DFT results

When cubic CdSe (F-43m) (+3% [110] uniaxial strain, lateral dimensions fixed) is calculated with r²SCAN (remark: without LO-TO splitting), the highest zone-center phonon is 156 cm-1. In the lab, unstrained CdSe (zincblende, F-43m) shows a zone-centre TO phonon of 169 cm⁻¹ (300 K).
We ran PET-MAD-S 1.6 (machine-learned potential) on TlInCl2F4 (C2/m) (remark: without LO-TO splitting) and found that its highest zone-center phonon is 484 cm-1.
When Ti2IrAl5 (C222) is calculated with PET-OMat-S (machine-learned potential) (remark: without LO-TO splitting), the highest zone-center phonon is 366 cm-1.
When Hf2N (P-3m1) is calculated with PBEsol (remark: without LO-TO splitting), the highest zone-center phonon is 519 cm-1.
When LaYCo (Immm) is calculated with PET-OMat-S (machine-learned potential) (remark: without LO-TO splitting), the highest zone-center phonon is 174 cm-1.
We ran PBEsol on WRu3 (Pmmn) (remark: without LO-TO splitting) and found that its highest zone-center phonon is 237 cm-1.
We ran r²SCAN on B19 TiAu martensite ((001) in-plane biaxial strain of +1.5%) (remark: without LO-TO splitting) and found that its highest zone-center phonon is 211 cm-1.
We ran PET-OMat-S (machine-learned potential) on BaAu2As2 (P21/m) (remark: without LO-TO splitting) and found that its highest zone-center phonon is 168 cm-1.
We ran PBEsol on K2Mg2AsSb (P4mm) (remark: without LO-TO splitting) and found that its highest zone-center phonon is 279 cm-1.
We ran r²SCAN on NiAlPSe (R3m) (remark: without LO-TO splitting) and found that its highest zone-center phonon is 452 cm-1.
We ran HSE06 on ordered PdIn0.5Al0.5 (P4/mmm) (remark: without LO-TO splitting) and found that its highest zone-center phonon is 277 cm-1.
We ran PET-OMat-S (machine-learned potential) on AuGa (P-6m2) (remark: without LO-TO splitting) and found that its highest zone-center phonon is 137 cm-1.
When VTiCN (R3m) (at 7.5 GPa) is calculated with HSE06 (remark: without LO-TO splitting), the highest zone-center phonon is 758 cm-1.
We ran r²SCAN on Mg2Sc2Ni (I4/mmm) ((001) in-plane biaxial strain of +1%) (remark: without LO-TO splitting) and found that its highest zone-center phonon is 282 cm-1.
We ran PBEsol on NaLiZnGeSe4 (Pc) (remark: without LO-TO splitting) and found that its highest zone-center phonon is 333 cm-1.
When SrPd2In (P63/mmc) (+1% uniaxial strain along [11-20], other dimensions held) is calculated with HSE06 (remark: without LO-TO splitting), the highest zone-center phonon is 174 cm-1.
When LaCd5 (P6/mmm) is calculated with HSE06 (remark: without LO-TO splitting), the highest zone-center phonon is 170 cm-1.
We ran r²SCAN on ordered In0.8Al0.2P0.8As0.2 (Imm2) (remark: without LO-TO splitting) and found that its highest zone-center phonon is 395 cm-1.
We ran r²SCAN on In3AlP3Bi (R3m) (remark: without LO-TO splitting) and found that its highest zone-center phonon is 368 cm-1.
We ran PBEsol on RuZn2Ge (P63/mmc) (remark: without LO-TO splitting) and found that its highest zone-center phonon is 305 cm-1.
We ran SevenNet-l3i5 (machine-learned potential) on InCu2Sb (Pmmm) (remark: doubtful: it relaxed to a cell whose proportions differ from the given one's by over 8%; without LO-TO splitting) and found that its highest zone-center phonon is 181 cm-1.
When RuPb (Pm-3m) is calculated with LDA (remark: without LO-TO splitting), the highest zone-center phonon is 144 cm-1.
When CaMgYWO6 (Cm) is calculated with PBEsol (remark: without LO-TO splitting), the highest zone-center phonon is 761 cm-1.
When Cs2SnClBr5 (I4mm) (on the lattice of Cs2GeClBr5) is calculated with PET-OMAD-S+D3(BJ) (machine-learned potential) (remark: without LO-TO splitting), the highest zone-center phonon is 276 cm-1.
We ran HSE06 on MgZrIrGa (F-43m) (remark: without LO-TO splitting) and found that its highest zone-center phonon is 317 cm-1.
We ran SevenNet-l3i5 (machine-learned potential) on BaCdPt2In (F222) (remark: without LO-TO splitting) and found that its highest zone-center phonon is 135 cm-1.
We ran PBEsol on RbHgScF6 (P312) (under uniaxial strain of +1.2% in the [11-20] direction) (remark: without LO-TO splitting) and found that its highest zone-center phonon is 469 cm-1.
We ran r²SCAN on HfZr2SiO8 (I-42m) (at 5 GPa) (remark: without LO-TO splitting) and found that its highest zone-center phonon is 868 cm-1.
We ran PBEsol+D3(BJ) on Sr2H2BrI (P4mm) (remark: without LO-TO splitting) and found that its highest zone-center phonon is 939 cm-1.
We ran r²SCAN on Cu2CdSnS2Te2 (Fmm2) (0.5 GPa) (remark: without LO-TO splitting) and found that its highest zone-center phonon is 297 cm-1.
When ZrMnCoGe (F-43m) ((001) in-plane biaxial strain of -1.5%) is calculated with PBEsol (remark: without LO-TO splitting), the highest zone-center phonon is 259 cm-1.
We ran PBEsol on YTi2Al6 (P6/mmm) (remark: without LO-TO splitting) and found that its highest zone-center phonon is 462 cm-1.